{"compound": "rutile TiO2 with 1 Ga for Ti and 1 Cl for O in 8 formula units", "system": "lowest arrangement found, stress-free, space group Cm", "method": "r²SCAN+rVV10", "remark": "not checked against measurements", "Ti effective coordination number": 5.2, "largest titanium shift from the ideal position [Å]": 0.39, "largest oxygen shift from the ideal position [Å]": 0.14, "largest chlorine shift from the ideal position [Å]": 0.11}
{"compound": "antipolar Pbca phase of Hf0.5Zr0.5O2 with 6.25% Ti substitution on the cation sublattice", "system": "film constrained in plane to the (111) net of the polar phase, biaxially strained by +1%, own lowest-energy orientation, alloy modeled by one Hf15Zr15Ti2O64 SQS", "method": "r²SCAN+rVV10", "effective coordination number of titanium": 6.2, "average bond distance of Ti to its bonded neighbors [Å]": 2.048, "effective coordination number of hafnium": 6.8, "average bond distance of Hf to its bonded neighbors [Å]": 2.142, "effective coordination number of zirconium": 6.8, "average bond distance of Zr to its bonded neighbors [Å]": 2.155}